DFT results

ωB97M-V//ωB97X-D3(BJ) predicts that gaseous Ni(OH)(Me-amd) (name: (N,N'-dimethylacetamidinato)(hydroxo)nickel) (remark: not checked against measurements) has an IP_vert of 7.76 eV.
TASK on r²SCAN geometries gives c-Si (Fd-3m) containing 1.5×10²¹ In atoms per cm³ on lattice sites (3.12 at.%) (neutral dopants on a regular lattice, r2SCAN cell of the dopant-free crystal, SOC off) (remark: the same calculation in HSE06 missed its lab check) a calculated bandgap shift upon doping, measured between the host-like band edges of -0.215 eV.
PBEsol gives In-doped wurtzite AlN (16.7% of cations replaced), dopants in full columns along [0001] (σ = 0, Al40In8N48 supercell, monodomain) (remark: not checked against measurements) a piezoelectric stress constant e33 of 1.46 C/m2, a piezoelectric stress constant e31 of -0.62 C/m2, a piezoelectric stress constant e15 of -0.37 C/m2 and a piezoelectric stress constant e31,f of a clamped thin film of -1.07 C/m2.
r2SCAN gives Li impurity in tungsten (No. 229) (remark: this method missed its lab check on differences between solutes) an activation energy for vacancy-mediated diffusion at equilibrium, referenced to the most stable site of 5.45 eV.
transition-state theory on rev-vdW-DF2//r²SCAN+rVV10 predicts that the reaction [C6H6N]* + Hf(MeCp)2Me(OMe) → Me* + [C6H6N]Hf(MeCp)2(OMe) (Hf(MeCp)2Me(OMe) = methoxo(methyl)bis(methylcyclopentadienyl)hafnium) at a full inhibitor layer of aniline (bound by aniline + OH* → C6H6N* + H2O; 4.2 per nm²), less one molecule per cell, on OH-terminated amorphous HfO2 (6.7 OH nm⁻²) (1.19 nm² surface unit cell, gas-phase pressure of 10 Pa) (remark: not checked against measurements; one patch of a glass that a learned potential made; with estimated vibrations) has a log10(r_net / s⁻¹) per site at 150 °C, competing reactions neglected of -24.8, a log10(r_net / s⁻¹) per site at 250 °C, competing reactions neglected of -20.8 and a log10(r_net / s⁻¹) per site at 350 °C, competing reactions neglected of -18.1.
DD-PBE0 on HSE06 geometries predicts that N on O's site in monoclinic ZrO2 (P21/c) (charge 0, spin 1/2, on the O site with 3 Zr at a mean 2.09 Å, about C1 symmetry, nucleus: Zr with 6 O at 2.05 to 2.27 Å and 1 N at 2.12 Å, 2.12 Å from the atom with the most spin) (remark: this charge is never the stable one) has a quadrupole interaction constant eQV_zz/h for zirconium-91 of 25.2 MHz and an integrated spin magnetization in the atom's Voronoi volume of -0.003 electrons.
rev-vdW-DF2 gives the reaction Ru(cyclo[C(C(CH3)2)CHCHC(CH3)CHCH])* → Ru* + cyclo[C(C(CH3)2)CHCHC(CH3)CHCH]* on Ru(10-11) (remark: this method missed its lab check) an activation barrier relative to the adsorbed reactant of 1.25 eV.
r²SCAN+rVV10 gives a shorted capacitor of polar (Pca21) Hf0.5Zr0.5O2 (001) between Si-ended MoSi2(001) electrodes (8 cation planes thick, ordered alloy, tetragonal MoSi2 strained to fit the film, abrupt single-domain model, polarization counted from cubic fluorite, polarized from bottom to top, with one O moved from the film's outermost layer into the electrode at the top interface, one per 53 Å², neutral cell, planes counted from the interface that the polarization points away from) (remark: not checked against measurements) an average Bader charge of the cations in cation plane 7 of 2.66 e and an average Bader charge of the cations in cation plane 8 of 2.25 e.